DFT results

hydroxylated hexagonal La2O3(0001), with 10.0 OH per nm², Mo atom (bonded to 6 F, and to O of the surface) of intact adsorbed MoF6, coverage 0.83 per nm²
functional: r2SCAN+rVV10
remark: one of several forms of this termination; the surface is metastable, as it has a lower form; a bond of the surface opens
shortest Mo-F bond distance: 1.88 Å
longest Mo-F bond distance: 2.06 Å
Mo–O bond length to the surface: 1.76 Å
height relative to the topmost heavy atom of the surface before adsorption: 1.3 Å